DFT results

Formula; System; Functional; Remark; Lower bound on the uptake rate on Cu(111) relative to that on Si3N4 at 250 °C, as log10; Lower bound on the uptake rate on Cu(111) relative to that on Si3N4 at 350 °C, as log10; Upper bound for the uptake rate on Cu(111) relative to that on Si3N4, as log10, at 250 °C; Upper bound for the uptake rate on Cu(111) relative to that on Si3N4, as log10, at 350 °C
bare Cu(111) versus amorphous Si3N4 with 4.3 NH2 and 4.3 NH per nm²; initial uptake of tetrakis(tert-butoxo)hafnium with no inhibitor, P_prec = 10 Pa; transition-state theory on optB88-vdW//r2SCAN+rVV10 (no better than guessing on published processes); "r2SCAN+rVV10 missed its lab check on sticking probabilities; first steps on ideal surfaces, not a film's selectivity; one patch of a glass that a learned potential made; the limits are for a further step that takes 1 s or no time; the slab has a lower form; this approach missed its lab check on selectivity"; -3.7; -4.7; -0.7; -0.3